Calculated properties

cubic MgYCu$_{2}$ in Fm-3m / r2SCAN / density of states within about 0.2 eV of the Fermi energy 0.736 states/eV per atom / average band velocity magnitude at E$_{F}$ 4.854 10⁵ m/s
hexagonal Sc$_{2}$HfZn$_{6}$ in P6/mmm / PBEsol / K$_{0}$ 99 GPa
trigonal Ta$_{2}$Ru in P-3m1, osmium incorporated on the ruthenium sublattice, 1 in 12 / HSE06 / density of states within about 0.4 eV of the Fermi energy 0.278 states/eV per atom
tetragonal RuRh$_{2}$Pd(110) slab in P4/mmm, 7.6 Å film / HSE06 / electron work function 4.92 eV
Pt4NiAu in P4/mmm, (110) surface, 7.8 Å film / r2SCAN / density of states within about 0.2 eV of the Fermi energy 0.980 states/eV per atom / degree of spin polarisation around E$_{F}$ -29.85 % / maximum local spin moment 1.154 μB
stannite Cu2ZnGeS4 in I-42m, O substituting for S, 1 in 16 / r2SCAN / lattice parameter a 5.240 angstrom / c 10.53 angstrom / ⟨d$_{NN}$⟩ (dopant site, 4-fold coordination) 2.100 angstrom / relative change in mean atomic volume -2.437 %
tetragonal HfAsP in P4/nmm / r2SCAN / V/N 17.4 Å³ per atom
trigonal Ta$_{2}$NbMoCo$_{8}$ in P3m1 / r2SCAN / density of states within about 0.4 eV of the Fermi energy 1.108 states/eV per atom / degree of spin polarisation around E$_{F}$ -27.28 % / maximum local spin moment 1.791 μB
orthorhombic La$_{5}$Ir$_{2}$Sn in Fmmm, neutral interstitial tin, 32-atom cell / r2SCAN+SOC / density of states within about 0.4 eV of the Fermi energy 0.790 states/eV per atom
tetragonal Ti$_{2}$MoSb in P4/mmm / PET-OMat-S (machine-learned potential) (remark: without LO-TO splitting) / top zone-centre optical mode 261 1/cm
tetragonal Ti$_{4}$CoCu$_{3}$ in I4mm / GAM / density of states within about 0.4 eV of the Fermi energy 0.943 states/eV per atom
Mg3RhCu2In3 in P-62m, (10-10) surface, 6.6 Å film / BLYP / calculated energy gap 0.00 eV
LaPtAs in P63/mmc, neutral B interstitial, 24-atom cell, from the pure elements / PBEsol / E$_{form}$ 1.96 eV
monoclinic MgCdAgInS$_{4}$ in Cm / r2SCAN / enthalpy of formation -0.88 eV per atom
hexagonal ZrCoHg in P-62m / WC (remark: doubtful) / maximum local spin moment 0.354 μB
monoclinic CaPd$_{6}$Sn$_{6}$ in C2/m, indium incorporated on the tin sublattice (site 2 of 3), 1 in 12 / r2SCAN+SOC / density of states within about 0.4 eV of the Fermi energy 0.400 states/eV per atom
monoclinic Ba$_{2}$VSeS$_{3}$ in P2$_{1}$ / PET-OMat-S (machine-learned potential) / speed of sound (shear waves, polycrystal) 1.691 km/s / Debye characteristic temperature from elastic data 182.3 K
D022 tantalum trialuminide, platinum incorporated on the aluminum sublattice (site 2 of 2), 1 in 27 / r2SCAN / density of states within about 0.4 eV of the Fermi energy 0.260 states/eV per atom
ordered Cd$_{0.6}$Zn$_{0.4}$S, film with its surfaces parallel to the (100) planes, about 8 Å thick ({110} on the underlying cubic axes), with Se for the outermost S / sX-LDA / E$_{vac}$ − E$_{VBM}$ 6.47 eV
rhombohedral Li$_{2}$RuBr$_{6}$ in R-3 / HLE16 / optical reflectivity at a wavelength of 589 nm 23.19 % / 589 nm refractive index 2.587 / k (589 nm) 0.779 / 193 nm refractive index 1.458 / k (193 nm) 0.000
trigonal TaNbCN(11-20) slab in P3m1, 8.9 Å film / rev-vdW-DF2 (remark: doubtful: it includes the strain energy of another functional's geometry) / E$_{surf}$ 3.12 J m⁻²
orthorhombic FeNi$_{2}$ in Cmcm / r2SCAN+rVV10 (remark: doubtful: it includes the strain energy of another functional's geometry) / enthalpy of formation -0.10 eV per atom
YZnGe in P63/mmc / r2SCAN+D3(BJ)-ATM / density of states within about 0.4 eV of the Fermi energy 0.209 states/eV per atom
cubic Ti$_{6}$Ir$_{7}$Al$_{16}$ in Fm-3m, cadmium incorporated on the aluminum sublattice (13-fold site), 1 in 16 / PET-MAD-S 1.6 (machine-learned potential) / ΔE$_{sub}$ 1.71 eV
hexagonal ordered Ba$_{0.5}$Ca$_{0.5}$Ni$_{2}$Ge(11-20) slab in P-6m2, 8.1 Å film / HSE06 (remark: doubtful) / density of states within about 0.2 eV of the Fermi energy 0.524 states/eV per atom
tetragonal Sr$_{2}$SnSb$_{2}$ in P4/mbm / PET-OMAD-S (machine-learned potential) / V/N 31.3 Å³ per atom
cubic Ca$_{6}$ZrSe$_{8}$ in Fm-3m, neutral zirconium-on-calcium antisite defect, 30-atom cell / r2SCAN (remark: doubtful: the moment doesn't fit the electron count, so bands are partly filled on this k-mesh) / total spin moment per cell 1.555 μB / maximum local spin moment 0.730 μB
orthorhombic Nb$_{3}$V$_{3}$C$_{4}$ in Amm2 / HSE06 / longitudinal acoustic velocity (polycrystalline average) 8.087 km/s / speed of sound (shear waves, polycrystal) 4.525 km/s / Debye characteristic temperature from elastic data 681.7 K
orthorhombic ordered Cd$_{0.5}$Zn$_{0.5}$S in Pmn2$_{1}$ / PBEsol / V/N 21.8 Å³ per atom
Sc3Sn in Pm-3m, (111) surface, 5.1 Å film / PET-OMAD-S (machine-learned potential) / E$_{surf}$ 1.15 J m⁻²
orthorhombic TaPt in Pmma / PET-OMAD-S (machine-learned potential) / V/N 15.9 Å³ per atom
tetragonal Ta$_{2}$RuPt(100) slab in I4/mmm, 8.1 Å film / MACE-MPA-0 (machine-learned potential) / E$_{surf}$ 2.69 J m⁻²